| Crystal | System | Theory | Remark | Ru-C distance in the transition state (breaking bond) [Å] | Magnitude of the transition state's imaginary frequency (rigid slab) [cm-1] | Net Bader charge on the adsorbate in the transition state [e] | Zero-point correction to the forward barrier [eV] |
|---|---|---|---|---|---|---|---|
| reaction Ru(PhEt)(chd)* → Ru(chd)* + PhEt* on Ru(10-15) | PhEt: ethylbenzene, chd: 1,3-cyclohexadiene | rev-vdW-DF2 | the barrier may be too low, as DFT didn't follow the whole path | 3.17 | 55 | -0.63 | 0.00 |
| Ru(CO)<sub>3</sub>(a) → Ru(CO)<sub>2</sub>(a) + CO(a) at the Al-terminated RuAl(100) surface | - | rev-vdW-DF2 | - | 3.48 | 155 | -3.49 | -0.06 |
| the reaction Ru(dmbd)(CO)* → Ru(CO)* + dmbd* on Ru/Si-terminated CsCl-type RuSi(110) | dmbd: 2,3-dimethylbutadiene | rev-vdW-DF2 | - | 2.97 | 89 | -0.70 | -0.09 |